Computed values

## CsCl-type MnZn, (210) surface plane
r2SCAN results
surface formation energy: 1.6 J m-2

## CeN (space group Fm-3m, cubic), (110) surface plane
LDA results
surface formation energy: 1.7 J m-2

## Na2Bi4O7 (space group C2/c), (11-1) surface
r2SCAN results
surface formation energy: 0.3 J m-2

## MnS (space group P6_3/mmc, hexagonal), (20-21) surface plane
r2SCAN results
surface formation energy: 0.7 J m-2

## Mg2BN2Br (space group C2/c, monoclinic), (11-1) surface plane
r2SCAN results
surface formation energy: 0.6 J m-2

## Ti6PdIn (space group Pm-3, cubic), (111) surface plane
r2SCAN results
surface formation energy: 1.9 J m-2

## KWSbO6 (space group Ima2, orthorhombic), (112) surface plane
r2SCAN results
surface formation energy: 1.0 J m-2

## ScCrTeO6 (space group P321), (11-21) surface
r2SCAN results
remark: may be polar
surface formation energy: 1.4 J m-2

## PbZrO4 (space group I4_1/a, tetragonal), (112) surface plane
r2SCAN results
surface formation energy: 1.1 J m-2

## Hf3Cr2Ga6 (space group Pmmn, orthorhombic), (102) surface plane
r2SCAN results
surface formation energy: 1.6 J m-2

## ordered Zr0.75Ti0.25Fe2 (space group R3m, rhombohedral), (02-21) surface plane
r2SCAN results
surface formation energy: 2.5 J m-2

## L10 CuAu, (101) surface plane
r2SCAN results
surface formation energy: 1.1 J m-2

## Sc3Au4Zn2 (space group Amm2, orthorhombic), (131) surface plane
r2SCAN results
surface formation energy: 1.2 J m-2

## CaNi4O8 (space group R-3m, rhombohedral), (0001) surface plane
r2SCAN results
surface formation energy: 0.9 J m-2

## CuMgInTe3 (space group Cm, monoclinic), (111) surface plane
r2SCAN+rVV10 results
surface formation energy: 0.5 J m-2

## ThMo2Si2C (space group P4/mmm, tetragonal), (102) surface plane
r2SCAN results
surface formation energy: 2.0 J m-2

## chalcopyrite CdSnSb2, (001) surface plane
r2SCAN+rVV10 results
surface formation energy: 0.6 J m-2

## Bi3O2S3 (space group I4/mmm), (001) surface
r2SCAN+rVV10 results
surface formation energy: 0.3 J m-2

## MnNbOF5·4H2O (space group P2_1, monoclinic), (021) surface plane
r2SCAN+rVV10 results
remark: perhaps lowered by a distortion
surface formation energy: 0.6 J m-2

## Bi2CoFeO6 (space group P4mm, tetragonal), (101) surface plane
r2SCAN results
surface formation energy: 0.9 J m-2

## BiNiO(AsO4) (space group P-1, triclinic), (1-11) surface plane
r2SCAN+U results
surface formation energy: 0.7 J m-2

## TbPt3Zn2 (space group P6_3/mmc, hexagonal), (20-23) surface plane
r2SCAN results
surface formation energy: 1.5 J m-2

## Fe7Ga (space group I4/mmm, tetragonal), (112) surface plane
r2SCAN results
surface formation energy: 2.3 J m-2

## YNi5Ga7 (space group Imm2, orthorhombic), (010) surface plane, non-spin-polarized
r2SCAN results
surface formation energy: 1.4 J m-2

## beta-BiI, (100) surface plane
r2SCAN+rVV10 results
surface formation energy: 0.1 J m-2

## NdZnAsO (space group P4/nmm, tetragonal), (101) surface plane
r2SCAN results
surface formation energy: 0.9 J m-2

## PbSb2O6-type SrSb2O6, (2-1-12) surface plane
r2SCAN results
surface formation energy: 1.1 J m-2

## CdAs2O6 (space group P-31m), (10-12) surface
r2SCAN results
surface formation energy: 0.9 J m-2

## SrTiN2 (space group P4/nmm, tetragonal), (001) surface plane
r2SCAN results
surface formation energy: 0.8 J m-2

## BaSO4 (space group I4_1/amd, tetragonal), (114) surface plane
r2SCAN results
remark: perhaps lowered by a distortion
surface formation energy: 0.5 J m-2

## C6H5OF (space group P21), (110) surface
r2SCAN+rVV10 results
surface formation energy: 0.2 J m-2

## YSb3Se6 (space group P21/m), (10-2) surface
r2SCAN+rVV10 results
surface formation energy: 0.3 J m-2